Within r²SCAN+rVV10//rev-vdW-DF2, the reaction Ru(EtCp)(dmpd)* → Ru(dmpd)* + (EtCp)* on Ru(0001) precovered with 1.3 (EtCp) per nm² (1.59 nm² cell, dmpd: 2,4-dimethylpentadienyl) (remark: the same calculation in rev-vdW-DF2 missed its lab check on clean surfaces' barriers; DFT didn't follow the whole path; the saddle is mainly another motion than the bond's breaking) is found to have an ETS − EIS, with the adsorbed reactant as initial state of 1.24 eV.
an adlayer of EtCp on Rh(211) (1.07 nm² cell) was studied in rev-vdW-DF2 (remark: not checked against measurements), where its E_f per adsorbate at 0.9 nm⁻² (average, referenced to CH4(g) and H2(g)) equals 4.40 eV, its E_f per adsorbate at 1.9 nm⁻² (average, referenced to CH4(g) and H2(g)) equals 4.46 eV, its E_f per adsorbate at 2.8 nm⁻² (average, referenced to CH4(g) and H2(g)) equals 4.80 eV and its E_f per adsorbate at 3.7 nm⁻² (average, referenced to CH4(g) and H2(g)) equals 5.44 eV.
the electron-induced dipolar dissociation of gaseous MoCl4(OH) into MoCl4⁺ and OH⁻ was studied in PBE0-D3(BJ)//ωB97X-D3(BJ) (remark: not checked against measurements), where its 0 K thermochemical threshold energy equals 9.66 eV.
GeCl4 adsorbed on amorphous SiO2 with 4.1 OH per 100 Å² of surface (1.45 nm² cell) was studied in transition-state theory on ωB97M-V//r²SCAN+rVV10 (remark: not checked against measurements; one patch of a glass that a learned potential made; the reference surface relaxed to a lower form; the slab has a lower form), where its molecular desorption activation energy from the local Arrhenius slope at 250 °C equals 0.53 eV, its 150 °C rate constant for desorption as the intact molecule, as log10(k/s⁻¹) equals 9.6, its 250 °C rate constant for desorption as the intact molecule, as log10(k/s⁻¹) equals 10.9, its 350 °C rate constant for desorption as the intact molecule, as log10(k/s⁻¹) equals 11.7 and its 450 °C rate constant for desorption as the intact molecule, as log10(k/s⁻¹) equals 12.2.